Simulation summary

Crystal; Space group; Case; Theory; Remark; top zone-centre optical mode [cm⁻¹]
TiNb2AlC2; P63/mmc; -; HSE06 hybrid DFT; without LO-TO splitting; 691
monoclinic Cu1 Mn5 Pt6; C2/m, monoclinic; -; GGA-PBEsol; "not the ground state; without LO-TO splitting"; 271
rhombohedral Cl6 Ti1 Zn1; R-3, rhombohedral; -; PET-MAD-S 1.6 (machine-learned potential); without LO-TO splitting; 339
monoclinic Cu8 In1 Sn2; C2/m, monoclinic; -; GGA-PBEsol; without LO-TO splitting; 200
AuNi4; Immm; -; EAM (force field); without LO-TO splitting; 275
Fe5Pt4Ni; P4/mmm; -; r2SCAN meta-GGA; without LO-TO splitting; 264
cubic Al6 K1; Pm-3m, cubic; -; N12; without LO-TO splitting; 528
FePt3Ni2; Cmmm; -; EAM (force field); without LO-TO splitting; 242
cubic Rh1 Zr3; Pm-3n, cubic; -; r2SCAN meta-GGA; without LO-TO splitting; 244
CoPtAl6; P-6m2; -; MACE-MPA-0 (machine-learned potential); without LO-TO splitting; 436
trigonal Al3 As2 In3 Sb4; P3m1, trigonal; -; GGA-PBEsol; without LO-TO splitting; 338
tetragonal Bi2 Pb9 Sn1; P4/mmm, tetragonal; -; PET-OMat-S (machine-learned potential); without LO-TO splitting; 70
tetragonal Ca1 O8 Sr1 W2; I-4, tetragonal; -; PET-MAD-S 1.6 (machine-learned potential); without LO-TO splitting; 935
tetragonal Al1 W1 Zr2; P4/mmm, tetragonal; -; GGA-PBEsol; without LO-TO splitting; 276
monoclinic Cd2 F6 Sr1; C2/m, monoclinic; -; SevenNet-0 (machine-learned potential); without LO-TO splitting; 398
tetragonal Ag4 Ni5; I4/m, tetragonal; -; SevenNet-l3i5 (machine-learned potential); without LO-TO splitting; 282
Ca2Sc3GaB4O14; R3; -; SevenNet-0 (machine-learned potential); without LO-TO splitting; 1216
monoclinic S1 Si1 Te1; P2/m, monoclinic; -; rVV10; without LO-TO splitting; 417
tetragonal Au2 La1 Zn2; I4/mmm, tetragonal; -; MACE-MPA-0 (machine-learned potential); without LO-TO splitting; 142
tetragonal Cd1 Mg1 Y6 Zn4; P4/mmm, tetragonal; -; r2SCAN meta-GGA; without LO-TO splitting; 224
tetragonal Fe2 P2 U1; P4/nmm, tetragonal; +1% (001) biaxial strain; GGA-PBEsol; without LO-TO splitting; 464
tetragonal Mn1 Pt4 Zn1; P4/mmm, tetragonal; -; HSE06 hybrid DFT; "not the ground state; without LO-TO splitting"; 238
monoclinic Cu4 Fe2 S3 Se1; Cm, monoclinic; -; PET-OMat-S (machine-learned potential); without LO-TO splitting; 371
triclinic MnC18N5H16O4; P-1, triclinic; [001] axis strained uniaxially by +4.5%; rVV10; without LO-TO splitting; 3115
Hf3Ta3Si4; Amm2; -; PET-OMat-S (machine-learned potential); without LO-TO splitting; 459
orthorhombic Fe1 V11; Immm, orthorhombic; -; GGA-PBEsol; without LO-TO splitting; 295
monoclinic Ca2 O7 Ta2; P21, monoclinic; -; r2SCAN meta-GGA; without LO-TO splitting; 901
As5 P1; -; free-standing 2D crystal; GGA-PBEsol; without LO-TO splitting; 364
hexagonal C1 In1 Y2; P63/mmc, hexagonal; -; GGA-PBEsol; without LO-TO splitting; 444
orthorhombic Ge3 Pt2 Si1; Aem2, orthorhombic; -; PET-OMat-S (machine-learned potential); without LO-TO splitting; 319
tetragonal Cr1 Ru1 Ta2; P4/mmm, tetragonal; -; GGA-PBEsol; without LO-TO splitting; 293
orthorhombic Nb5 P6 Ta1; Amm2, orthorhombic; -; PET-OMat-S (machine-learned potential); without LO-TO splitting; 402